CCSD(T)//ωB97X-D3(BJ) run on NO⁺ + Rh(CO)2 + 2e⁻ fragmentation channel of gas-phase Rh(CO)2(NO) under electron impact (remark: not checked against measurements; some of this molecule's thresholds have a large triples correction) finished: minimum energy thermochemically required for the reaction at 0 K = 11.30 eV
HSE06 run on InGaZnO4 in P2/m, Zn–H complex (Zn_Ga–H_i), Ga and Zn ordered in rows, charge +1, spin 1/2, about C1 symmetry, nucleus: Zn with 4 O at 1.93 to 1.99 Å, 2.48 Å from the atom with the most spin (remark: the isotropic part lacks core polarization) finished: ⁶⁷Zn HFC tensor eigenvalue of least magnitude = -16.9 MHz, ⁶⁷Zn principal hyperfine coupling constant (intermediate in magnitude) = -24.2 MHz, zinc-67 hyperfine interaction along the principal axis of strongest coupling = -25.9 MHz